Simulation summary

formula, symmetry, case, observed, functional, remark, result
Rh4Co6NiRu, P-1, -, -, GGA-PBEsol, -, formation energy 0.09 eV per atom
Mg3ZnO4, P-43m, "neutral oxygen-site vacancy, periodic cell with 32 atoms", -, DD-r²SCANH, -, calculated widest gap near the Fermi level 4.412 eV; calculated gap between filled and empty levels 4.412 eV
D019 WIr3, P63/mmc, "(10-11) slab, 6.4 Å slab", -, HSE, -, calculated band gap 0.00 eV
Zr3FeCu, C2/m, "(100) slab, 7.8 Å slab", -, r²SCAN, -, calculated band gap 0.00 eV
PtCu2, P-3m1, -, -, r²SCAN, -, calculated band gap 0.00 eV
CdZnSi2P4, I-4, -, -, DD-RSH-CAM, -, calculated widest gap near the Fermi level 2.158 eV; calculated gap between filled and empty levels 2.158 eV
PdNi2Sn4, C2/m, "(110) slab, 7.8 Å slab", -, r²SCAN+SOC, -, density of states within about 0.2 eV of the Fermi level 0.582 states/eV per atom
Cs5CuSb2, R-3m, -, -, MACE-MPA-0+D3(BJ) (machine-learned potential), -, elastic constant C44 2.99 GPa; Poisson's ratio (Hill average) 0.343; longitudinal speed of sound in a polycrystal 2.161 km/s; transverse speed of sound in a polycrystal 1.058 km/s; elastic Debye temperature 101.1 K
TiNiAl2, Cmcm, "(001) slab, 12.5 Å slab", -, r²SCAN, -, work function 4.07 eV
Sc3RuGa2Al3, P-62m, -, -, vdW-DF, -, density of states within about 0.4 eV of the Fermi level 0.596 states/eV per atom
CaCu3Sn4O12, Im-3, "S substituting for O, 1 in 24", -, GGA-PBEsol, -, net spin moment of the cell 6 μB; largest spin moment on one atom 0.608 μB
SnGe, Cm, "neutral germanium-site vacancy (next to 1 Ge and 3 Sn), periodic cell with 36 atoms", -, DFT-LDA, -, density of states within about 0.4 eV of the Fermi level 0.248 states/eV per atom
Mg3Pd4Sb, R-3m, "neutral Sb vacancy, 32-atom cell", -, rVV10, -, density of states within about 0.4 eV of the Fermi level 0.395 states/eV per atom
ScRh6Ga5, C2/m, "gallium-site zinc (site 3 of 3), 1 of 15 replaced", -, HSE, -, density of states within about 0.4 eV of the Fermi level 0.199 states/eV per atom
La2H5, I41/amd, "neutral carbon interstitial, 28-atom supercell, H-rich conditions", -, mBEEF, doubtful: it includes the strain energy of another functional's geometry, formation energy 0.83 eV
La2GaAl2Ge, P-6m2, "(11-20) slab, 8.6 Å slab", -, r²SCAN+SOC, -, work function 3.84 eV
A15 W, -, "(110) slab, 11.6 Å slab", "bulk W (β, Pm-3n): band gap 0 eV (a metal, no gap)", HSE03, -, calculated band gap 0.00 eV
Au3In3Sn2, -, "slab model of the (110) surface, t_film ≈ 10 Å, surface ∥ parent {110}_tet, Sb replacing the outermost In", -, GGA-PBEsol, -, work function 4.48 eV
Ca2ZrSnN4, P2/m, "calcium-site antimony (site 2 of 2), 1 of 8 replaced", -, HSE, -, calculated widest gap near the Fermi level 1.221 eV; calculated gap between filled and empty levels 0.000 eV
Na2Li2SrP2, R-3m, "(11-20) surface, 11.1 Å film", -, SCAN+rVV10, doubtful: it includes the strain energy of another functional's geometry, surface energy 0.82 J/m²
Ti6In2N, -, "slab model of the (111) surface, slab thickness of about 10 Å, indexed in the ordered cell, In atoms nearest the surface replaced with Fe", -, PBEsol+DMFT, -, largest lasting moment of a d shell in the paramagnet 0.374 μB; largest instantaneous moment of a d shell 1.850 μB; mass enhancement of the quasiparticles 1.347
KTlSe3, Cmc21, -, -, PET-MAD-S 1.6+D3(BJ) (machine-learned potential), -, formation energy -0.66 eV per atom
Sc5As4Se, Immm, "neutral oxygen interstitial, 30-atom supercell, referenced to the pure elements", -, r²SCAN, -, formation energy -2.13 eV
TaNi3, R-3m, "(0001) slab, 6.4 Å slab", -, r²SCAN, -, mean distance to the nearest neighbour 2.529 Å; distance between the film's outermost nuclei 4.221 Å; shortest distance between two atoms 2.525 Å